Computed values

1. Ta4Si3Ge (C2/m, No. 12): GGA-PBEsol energy of formation -0.27 eV/atom
2. Zn6Se2TeS3 (P1, No. 1): PET-MAD-S 1.6 (machine-learned potential) energy of formation -0.87 eV/atom
3. CsKAuP (P21/m, No. 11): optB88-vdW energy of formation -0.57 eV/atom
4. Rb3YI6 (R-3, No. 148): HSE energy of formation -1.73 eV/atom
5. Mg2PtPd (P4/mmm, No. 123): DFT-LDA (remark: doubtful: it includes the strain energy of another functional's geometry) energy of formation -0.78 eV/atom
6. Ga5Al3P8 (P3m1, No. 156): PBEsol+D3(BJ) (remark: doubtful: it includes the strain energy of another functional's geometry) energy of formation -0.40 eV/atom
7. Al2PSbO8 (Cmmm, No. 65): MACE-MPA-0 (machine-learned potential) energy of formation -2.33 eV/atom
8. SrLa2Se4 (Fd-3m, No. 227): WC (remark: doubtful: it includes the strain energy of another functional's geometry) energy of formation -1.97 eV/atom
9. Cd3BAsO3 (P63/mmc, No. 194): SOGGA (remark: doubtful: it includes the strain energy of another functional's geometry) energy of formation -1.06 eV/atom
10. LaYSn2 (Amm2, No. 38): LAK energy of formation -0.74 eV/atom
11. BaGa2Te4 (P4/nbm, No. 125): N12 energy of formation -0.76 eV/atom
12. MgHfIrAl (F-43m, No. 216): DFT-LDA energy of formation -0.68 eV/atom
13. Ti4AsSbBi2 (P2/m, No. 10): DFT-LDA energy of formation -0.43 eV/atom
14. Cs2SrCaCl6 (Fm-3m, No. 225): BEEF-vdW energy of formation -2.50 eV/atom
15. MgIr2ZnGa2 (P-3m1, No. 164): r²SCAN energy of formation -0.38 eV/atom
16. CaMg2N2O8 (P-3, No. 147): optPBE-vdW energy of formation -1.45 eV/atom